Task: estimate the r²SCAN result for the Σ5 (310)[001] symmetric tilt grain boundary in rock-salt TiC.
Answer: closest C-C approach 1.43 angstrom, nearest-neighbor C-Ti distance (shortest) 2.00 angstrom and closest Ti-Ti approach 2.79 angstrom